[r²SCAN+rVV10 shifted to the HSE06 gap] Cs2K3TlCl6 (C2/m, monoclinic): lowest photon energy with direct absorption coefficient α_dir ≥ 1 μm⁻¹ = 5.29 eV, calculated E_onset − E_g = 0.07 eV, lowest photon energy with direct absorption coefficient α_dir ≥ 10 μm⁻¹ = 5.50 eV, direct absorption coefficient at 589 nm = 0.00 per μm, limiting efficiency of a 0.5-micrometre-thick solar cell based on the direct absorption spectrum = 0.0 %